crystal; space group; case; functional; remark; result
In3Rh2Ti3; P-62m, hexagonal; r2SCAN-optimized geometry; LAK + Boltzmann transport with a constant relaxation time; "the same calculation in r2SCAN missed its lab check on Hall coefficients for a constant mean free path; a component's sign depends on the scattering that is assumed; so anisotropic that a polycrystal's value can lie far from the mean"; "ordinary RH at 295 K (H ∥ a, low-field limit, negative if electron-like) 5.28 ×10⁻¹⁰ m³/C; low-field ordinary Hall coeff. (295 K, B ∥ c, n-type negative) -9.44 ×10⁻¹⁰ m³/C; 295 K ordinary Hall coeff. (low field, avg. over directions, − for electrons, + for holes) 0.376 ×10⁻¹⁰ m³/C"
K3Au5Pb; Imma; r2SCAN structure, axes a < c < b; PBEsol + Boltzmann transport with a constant relaxation time; "the same calculation in r2SCAN missed its lab check on Hall coefficients for a constant mean free path; a component's sign depends on the scattering that is assumed; so anisotropic that a polycrystal's value can lie far from the mean"; "ordinary RH at 295 K (H ∥ a, low-field limit, negative if electron-like) -46.1 ×10⁻¹⁰ m³/C; weak-field ordinary Hall coefficient at 295 K with the magnetic field along the b axis 5.39 ×10⁻¹⁰ m³/C; low-field ordinary Hall coeff. (295 K, B ∥ c, n-type negative) -16.3 ×10⁻¹⁰ m³/C; 295 K ordinary Hall coeff. (low field, avg. over directions, − for electrons, + for holes) -19.0 ×10⁻¹⁰ m³/C"
niobium indium carbide MAX phase; -; r2SCAN-optimized geometry; r2SCAN + Boltzmann transport with a constant mean free path; this method missed its lab check; "ordinary RH at 295 K (H ∥ a, low-field limit, negative if electron-like) -1.35 ×10⁻¹⁰ m³/C; low-field ordinary Hall coeff. (295 K, B ∥ c, n-type negative) -0.037 ×10⁻¹⁰ m³/C; 295 K ordinary Hall coeff. (low field, avg. over directions, − for electrons, + for holes) -0.916 ×10⁻¹⁰ m³/C"
NbS2Sn; P63/mmc, hexagonal; r2SCAN-optimized geometry; r2SCAN + Boltzmann transport with a constant relaxation time; "this method missed its lab check on Hall coefficients for a constant mean free path; the mean Hall coefficient's sign depends on the scattering that is assumed; so anisotropic that a polycrystal's value can lie far from the mean"; "ordinary RH at 295 K (H ∥ a, low-field limit, negative if electron-like) 1.56 ×10⁻¹⁰ m³/C; low-field ordinary Hall coeff. (295 K, B ∥ c, n-type negative) -0.203 ×10⁻¹⁰ m³/C; 295 K ordinary Hall coeff. (low field, avg. over directions, − for electrons, + for holes) 0.970 ×10⁻¹⁰ m³/C"
C11b PdTi2; -; r2SCAN-optimized geometry; HSE06 + Boltzmann transport with a constant relaxation time; the same calculation in r2SCAN missed its lab check on Hall coefficients for a constant mean free path; "ordinary RH at 295 K (H ∥ a, low-field limit, negative if electron-like) 0.969 ×10⁻¹⁰ m³/C; low-field ordinary Hall coeff. (295 K, B ∥ c, n-type negative) -0.387 ×10⁻¹⁰ m³/C; 295 K ordinary Hall coeff. (low field, avg. over directions, − for electrons, + for holes) 0.517 ×10⁻¹⁰ m³/C"
InPt2Sr2; C2/c, monoclinic; r2SCAN-optimized geometry with lattice parameters b < c < a; r2SCAN + Boltzmann transport with a constant mean free path; "this method missed its lab check; a component's sign depends on the scattering that is assumed; the bands' parts of the mean Hall coefficient nearly cancel, so unequal scattering could change even its sign"; 295 K ordinary Hall coeff. (low field, avg. over directions, − for electrons, + for holes) -1.95 ×10⁻¹⁰ m³/C
AlPd2Sr2; Fdd2, orthorhombic; r2SCAN cell and atomic positions, with b > a > c; HSE06 + Boltzmann transport with a constant relaxation time; "the same calculation in r2SCAN missed its lab check on Hall coefficients for a constant mean free path; the mean Hall coefficient's sign depends on the scattering that is assumed"; "ordinary RH at 295 K (H ∥ a, low-field limit, negative if electron-like) -10.7 ×10⁻¹⁰ m³/C; weak-field ordinary Hall coefficient at 295 K with the magnetic field along the b axis -3.98 ×10⁻¹⁰ m³/C; low-field ordinary Hall coeff. (295 K, B ∥ c, n-type negative) -16.0 ×10⁻¹⁰ m³/C; 295 K ordinary Hall coeff. (low field, avg. over directions, − for electrons, + for holes) -10.2 ×10⁻¹⁰ m³/C"
Au4In2Rb; I4/mcm, tetragonal; r2SCAN-optimized geometry; LAK + Boltzmann transport with a constant relaxation time; "the same calculation in r2SCAN missed its lab check on Hall coefficients for a constant mean free path; the mean Hall coefficient's sign depends on the scattering that is assumed; so anisotropic that a polycrystal's value can lie far from the mean"; "ordinary RH at 295 K (H ∥ a, low-field limit, negative if electron-like) -3.33 ×10⁻¹⁰ m³/C; low-field ordinary Hall coeff. (295 K, B ∥ c, n-type negative) 9.26 ×10⁻¹⁰ m³/C; 295 K ordinary Hall coeff. (low field, avg. over directions, − for electrons, + for holes) 0.865 ×10⁻¹⁰ m³/C"
Rh3Y; P63/mmc, hexagonal; r2SCAN-optimized geometry; PBEsol + Boltzmann transport with a constant relaxation time; the same calculation in r2SCAN missed its lab check on Hall coefficients for a constant mean free path; "ordinary RH at 295 K (H ∥ a, low-field limit, negative if electron-like) -1.43 ×10⁻¹⁰ m³/C; low-field ordinary Hall coeff. (295 K, B ∥ c, n-type negative) 2.03 ×10⁻¹⁰ m³/C; 295 K ordinary Hall coeff. (low field, avg. over directions, − for electrons, + for holes) -0.279 ×10⁻¹⁰ m³/C"
rutile osmium dioxide; -; r2SCAN-optimized geometry; r2SCAN + SOC + Boltzmann transport with a constant mean free path; "the same calculation in r2SCAN missed its lab check; a component's sign depends on the scattering that is assumed"; "ordinary RH at 295 K (H ∥ a, low-field limit, negative if electron-like) 3.48 ×10⁻¹⁰ m³/C; low-field ordinary Hall coeff. (295 K, B ∥ c, n-type negative) 1.01 ×10⁻¹⁰ m³/C; 295 K ordinary Hall coeff. (low field, avg. over directions, − for electrons, + for holes) 2.66 ×10⁻¹⁰ m³/C"
CaZn2; P63/mmc, hexagonal; r2SCAN-optimized geometry; HSE06 + Boltzmann transport with a constant relaxation time; the same calculation in r2SCAN missed its lab check on Hall coefficients for a constant mean free path; "ordinary RH at 295 K (H ∥ a, low-field limit, negative if electron-like) 1.44 ×10⁻¹⁰ m³/C; low-field ordinary Hall coeff. (295 K, B ∥ c, n-type negative) 1.90 ×10⁻¹⁰ m³/C; 295 K ordinary Hall coeff. (low field, avg. over directions, − for electrons, + for holes) 1.59 ×10⁻¹⁰ m³/C"
Lu5Pt3; P63/mcm, hexagonal; r2SCAN-optimized geometry; LAK + Boltzmann transport with a constant relaxation time; "the same calculation in r2SCAN missed its lab check on Hall coefficients for a constant mean free path; a component's sign depends on the scattering that is assumed"; "ordinary RH at 295 K (H ∥ a, low-field limit, negative if electron-like) 2.82 ×10⁻¹⁰ m³/C; low-field ordinary Hall coeff. (295 K, B ∥ c, n-type negative) 0.617 ×10⁻¹⁰ m³/C; 295 K ordinary Hall coeff. (low field, avg. over directions, − for electrons, + for holes) 2.08 ×10⁻¹⁰ m³/C"
pyrite-type palladium diantimonide; -; r2SCAN-optimized geometry; r2SCAN + SOC + Boltzmann transport with a constant mean free path; the same calculation in r2SCAN missed its lab check; ordinary Hall coefficient R0 in the weak-field limit at 295 K (negative for electron-like carriers) 10.3 ×10⁻¹⁰ m³/C
filled Re3B-type NPV3; -; r²SCAN meta-GGA geometry, axes labelled b, c, a from longest to shortest; HSE06 + Boltzmann transport with a constant relaxation time; the same calculation in r2SCAN missed its lab check on Hall coefficients for a constant mean free path; "ordinary RH at 295 K (H ∥ a, low-field limit, negative if electron-like) -2.50 ×10⁻¹⁰ m³/C; weak-field ordinary Hall coefficient at 295 K with the magnetic field along the b axis -4.45 ×10⁻¹⁰ m³/C; low-field ordinary Hall coeff. (295 K, B ∥ c, n-type negative) -5.47 ×10⁻¹⁰ m³/C; 295 K ordinary Hall coeff. (low field, avg. over directions, − for electrons, + for holes) -4.14 ×10⁻¹⁰ m³/C"
Pb2Pd3Se2; R-3m, rhombohedral; r2SCAN-optimized geometry; LAK + Boltzmann transport with a constant relaxation time; "the same calculation in r2SCAN missed its lab check on Hall coefficients for a constant mean free path; the mean Hall coefficient's sign depends on the scattering that is assumed"; "ordinary RH at 295 K (H ∥ a, low-field limit, negative if electron-like) -20.8 ×10⁻¹⁰ m³/C; low-field ordinary Hall coeff. (295 K, B ∥ c, n-type negative) -12.0 ×10⁻¹⁰ m³/C; 295 K ordinary Hall coeff. (low field, avg. over directions, − for electrons, + for holes) -17.8 ×10⁻¹⁰ m³/C"
CaGe2Ni; Cmcm, orthorhombic; r2SCAN cell and atomic positions, with b > a > c; HSE06 + Boltzmann transport with a constant relaxation time; "the same calculation in r2SCAN missed its lab check on Hall coefficients for a constant mean free path; a component's sign depends on the scattering that is assumed"; "ordinary RH at 295 K (H ∥ a, low-field limit, negative if electron-like) 2.67 ×10⁻¹⁰ m³/C; weak-field ordinary Hall coefficient at 295 K with the magnetic field along the b axis 0.421 ×10⁻¹⁰ m³/C; low-field ordinary Hall coeff. (295 K, B ∥ c, n-type negative) 0.975 ×10⁻¹⁰ m³/C; 295 K ordinary Hall coeff. (low field, avg. over directions, − for electrons, + for holes) 1.36 ×10⁻¹⁰ m³/C"